Simulation summary

crystal & symmetry & functional & mean atomic volume [Å3/atom] \\
\hline
ZrMnNi4 intermetallic & F-43m, cubic & r2SCAN meta-GGA & 12.8 \\